DFT results

compound  symmetry  method  intensity reflection coefficient at 450 nm [%]  intensity reflection coefficient at 550 nm [%]  intensity reflection coefficient at 633 nm [%]  intensity reflection coefficient at 650 nm [%]
tetragonal CrCoRh4Ga2  P4/mmm  r2SCAN  50  54  56  57
La6As2Te3S  C2/m  r2SCAN+rVV10  26  23  15  13
orthorhombic BaRh2Sn3  Cmcm  r2SCAN  46  43  46  47
tetragonal La4RhZn3  P4/mmm  r2SCAN  57  57  55  56
tetragonal HfTa4Mn5  P4/mmm  r2SCAN  59  58  57  57
tetragonal Sc3Si2  P4/mbm  r2SCAN  47  50  46  46
cubic Ca3Cu6Al2  Im-3m  r2SCAN  47  60  70  70
orthorhombic NbPdB  Cmcm  r2SCAN  54  58  56  56